First-principles data

crystal	symmetry	functional	computed VBM–CBM gap [eV]	experimental value
GeB3	Imma	DD-r2SCANH with spin-orbit coupling	2.34	-
GaAsHBr	P3m1	HSE06+D3	2.05	-
GeSiB23As23	No. 156	HSE06 hybrid DFT	1.51	-
K3AgO	Pm-3m	r2SCAN meta-GGA	0.73	-
Bi3ScS6	No. 148	HSE06 hybrid DFT	2.35	-
CsPt2S3	No. 166	optB86b-vdW	1.21	-
MnZnP7	No. 1	HSE06 hybrid DFT	1.87	-
ZnO	-	HSE06 hybrid DFT	2.53	band gap 3.3 eV (298 K)
MgPtTeO6	No. 163	HSE06 hybrid DFT	4.13	-
Sr6YGa(BO3)6	R-3	HSE06 hybrid DFT	6.53	-
MgTi2O4	No. 76	r2SCAN+U	1.27	-
rhombohedral KNbO3	-	DD-RSH-CAM with spin-orbit coupling	4.61	-
RbTaO3	No. 227	r2SCAN meta-GGA	3.77	-
BaMg2Bi2	Pnma	HSE06 hybrid DFT	0.98	-
Ga2As2Te5	No. 164	HSE06 hybrid DFT	0.65	-
In2TeS4	No. 87	HSE06 hybrid DFT	2.39	-